Calculated properties

Compound & System & Theory & Remark & Result \\
\hline
gaseous MnCpF & name: (cyclopentadienyl)fluoromanganese & B2GP-PLYP-D3(BJ)//ωB97X-D3(BJ) & not checked against measurements; spin-contaminated & adiabatic IP 8.43 eV \\
hydroxylated MgO(111), with 13.1 bridging OH per nm², after adsorbing 2.2 HF per nm² & 0.92 nm² cell & HSE06//r²SCAN+rVV10 & a rebuilt layer, which a real surface needn't reach & E_VBM − E_vac for the upper half of the slab -5.83 eV; conduction band edge of the slab's upper half on the absolute (vacuum) scale -1.04 eV \\
surface reaction CH₂C(O)CHC(O)CHO(ads) + O(ads) → CH₂C(O)CHC(O)CO(ads) + OH(ads) on Cu(111) & - & harmonic transition-state theory on optB88-vdW//rev-vdW-DF2 & the same calculation in rev-vdW-DF2 missed its lab check on barriers & log10 of the forward rate coefficient in s⁻¹ per surface site at 200 °C, for unit coverages of the reactants 5.7; log10 of the forward rate coefficient in s⁻¹ per surface site at 300 °C, for unit coverages of the reactants 7.1; log10 of the forward rate coefficient in s⁻¹ per surface site at 400 °C, for unit coverages of the reactants 8.1; log10(k_rev/s⁻¹) at 300 °C, per site at unit coverages 5.6 \\
CH on Ti₅Si₃(0001) with mixed Si/Ti termination & A = 1.44 nm² & optB88-vdW//rev-vdW-DF2 & not checked against measurements; at best metastable in rev-vdW-DF2; its magnetic state may differ from rev-vdW-DF2's; the program warned about an electronic state & average formation energy per adsorbate at a coverage of 10.4 nm⁻², relative to gas-phase CH₄ and H₂ 1.30 eV \\
adsorbate-free Pt (111) facet & C atom (in C5H5Ru; bonded to H, 2 C and Ru; one of 5 alike) of the adsorbed product of the step RuCp2 → Ru(C5H5)* + C5H5*, 0.94 nm⁻² coverage & r²SCAN ΔSCF on r²SCAN+rVV10 geometries & not checked against measurements; the program warned about the relaxation's electronic state; the product may have lower forms & C 1s core-level shift relative to C bonded to H, 2 C and Ru in gas-phase RuCp2 (adsorbate-free surface's work function added) 0.11 eV; initial-state part of the C 1s shift (relative to C bonded to H, 2 C and Ru in gaseous RuCp2, after adding the adsorbate-free surface's work function) 2.31 eV; final-state (screening) part of the C 1s shift (relative to C bonded to H, 2 C and Ru in gaseous RuCp2, after adding the adsorbate-free surface's work function) -2.20 eV \\
amorphous In-Ga oxide (In:Ga = 1:5) & In atom (neighbours O at 2.10, 2.12, 2.18, 2.20, 2.26 and 2.38 Å; nearest metal Ga at 2.95 Å; 4.54 Å from the defect) at an O vacancy holding one H (charge 0; as H on metal; the missing O was bonded to 3 Ga; nearest metals Ga at 1.7 Å, Ga at 1.8 Å, Ga at 2.2 Å, Ga at 3.4 Å and Ga at 3.5 Å) & LAK on r²SCAN geometries & not checked against measurements; a learned potential made the glass; it may ionize in a larger cell; the isotropic part lacks core polarization; this form is never the stable one in HSE06 & ¹¹⁵In hyperfine tensor average (Axx + Ayy + Azz)/3 81.0 MHz; ¹¹⁵In A-tensor principal value (smallest by absolute value) 80.0 MHz; ¹¹⁵In HFCC (intermediate-magnitude principal component) 80.0 MHz; largest-magnitude eigenvalue of the In-115 hyperfine matrix 82.0 MHz \\
pristine α-Al₂O₃(0001) & surface Al atom (bonded to 3 O, and to O of the adsorbate; 0.4 Å above the adsorbate-free surface's top heavy atom) beside reacted acetylacetone (enol) (split into C5H7O2 (on Al) and H (on O)), 0.73 nm⁻² coverage & PBEsol ΔSCF on r²SCAN+rVV10 geometries & its calibration, in a metal, may not carry over; other products may be lower & Al 2p3/2 XPS peak position on a binding-energy scale zeroed at the adsorbate-free surface's vacuum level and calibrated with one measured line 78.48 eV \\
Mo(111) surface reaction Cp + O → cyclo[CCHCHCHCH] + OH (all species adsorbed) & - & harmonic transition-state theory on r²SCAN+rVV10//rev-vdW-DF2 & the same calculation in rev-vdW-DF2 missed its lab check on barriers; the barrier may be far too high, as the path may not begin at the reactant's lowest pose & log10 of the forward rate coefficient in s⁻¹ per surface site at 200 °C, for unit coverages of the reactants -0.9; log10 of the forward rate coefficient in s⁻¹ per surface site at 300 °C, for unit coverages of the reactants 1.4; log10 of the forward rate coefficient in s⁻¹ per surface site at 400 °C, for unit coverages of the reactants 3.1; log10(k_rev/s⁻¹) at 300 °C, per site at unit coverages 5.4 \\
Ruddlesden-Popper Ba3Zr2O7 & stress-free & r²SCAN+rVV10 & not checked against measurements & energy relative to 2 perovskite BaZrO3 + 1 rock-salt BaO -173.9 meV per formula unit \\
gas-phase reaction Y(NCO)3 → Y(NCO)2 + NCO & - & a collision-limit estimate on PBE0-D3(BJ) & not checked against measurements & upper-bound log10 k(p→∞) at 200 °C, with k in s⁻¹ -36.9; upper-bound log10 k(p→∞) at 300 °C, with k in s⁻¹ -27.1; upper-bound log10 k(p→∞) at 400 °C, with k in s⁻¹ -20.3 \\
gas-phase dissociation SbH2(NMe2) → SbH(NMe2) + H & - & B2GP-PLYP-D3(BJ)//ωB97X-D3(BJ) & not checked against measurements & energy required to break the bond at T = 0 K 2.55 eV \\
2H-MoTe₂:Nb (P63/mmc, 12.5% Mo-site substitution, [Nb] = 1.6×10²¹ cm⁻³) & periodically doped bulk layered solid, neutral dopants, cell held at the pristine r2SCAN+rVV10 size and shape, no spin-orbit interaction & r²SCAN on r²SCAN+rVV10 geometries & the same calculation in HSE06 missed its lab check & calculated doped-minus-undoped band gap difference using the host-like band edges -0.058 eV \\